Computed values

crystal & symmetry & case & experiment & functional & remark & result \\
\hline
Li2ClBr & P4/mmm & (110) surface, 21.4 Å film & - & PBEsol & doubtful: it includes the strain energy of another functional's geometry & surface energy γ 0.21 J m-2 \\
HfS2 & - & neutral V_Hf in a sheet, 36-atom host supercell & - & PBEsol & - & work function Φ 6.31 eV \\
HfLiGa & No. 187 & (11-20) slab, 6.6 Å thick film & - & PET-OMAD-S (machine-learned potential) & - & surface energy γ 1.35 J m-2 \\
In3GaAl2N6 & No. 1 & neutral Ga_Al (site 2 of 2), 24-atom host supercell & - & HSE06 & - & calculated largest energy gap near the Fermi level 1.985 eV; calculated occupied-unoccupied gap 1.985 eV \\
TiHfCN & No. 123 & Zr_Hf, doped with 25% zirconium, biaxially strained by +0.5% in the ordered crystal's own (001) plane & - & rSCAN & - & mean density of states in a window of roughly ±0.4 eV centred on E_F 0.274 states/eV per atom \\
Zr3NbC4 & No. 166 & B_C (next to 6 Zr), 1 of 16 replaced & - & PBEsol & - & substitutional energy 1.05 eV \\
In2GaN3 & No. 156 & - & - & r²SCAN & - & calculated largest energy gap near the Fermi level 0.365 eV; calculated occupied-unoccupied gap 0.365 eV \\
cubic SrTiO3 & - & In_Ti, 25% In substitution & - & mBJ & - & highest spin magnetic moment among all atomic sites 0.132 μ_B \\
CdNi2O4 & No. 227 & - & - & WC & - & magnetic moment per atom 0.28 μ_B/atom \\
Sr2ZrTiO6 & No. 87 & (1 0 0) slab, 8.5 Å thick film & - & PBE & - & nearest-neighbor distance averaged over all atoms 2.060 Å; slab thickness d between the centres of the outermost atoms 7.729 Å; shortest interatomic distance 1.774 Å \\
PaIr3 & No. 123 & Ni_Ir (site 2 of 2), +2.4% (001) epitaxial strain, dopant fraction 1/24 & - & PET-OMat-S (machine-learned potential) & - & substitutional energy 0.62 eV \\
InGaAlAs3 & No. 156 & (11-20) slab, 4.1 Å thick film & - & PBE+D3(BJ) & - & ionization energy 5.18 eV \\
MoP & No. 194 & (10-10) slab, 5.5 Å thick film & - & PBE & - & mean density of states in a window of roughly ±0.2 eV centred on E_F 0.688 states/eV per atom \\
monoclinic InSe & C2/m & sheet, 3 layers & - & PBEsol+D3 & - & ionization energy 5.50 eV \\
BaTaO3 & No. 221 & Nb_Ta, 12.5% Nb substitution & - & r²SCAN & doubtful & mean density of states in a window of roughly ±0.4 eV centred on E_F 0.256 states/eV per atom \\
cassiterite (SnO2) & - & (1 0 0) slab, 7.2 Å thick film & SnO2 (P42/mnm): electron affinity 4.8 eV & PBEsol & - & conduction band minimum below the vacuum level 6.39 eV \\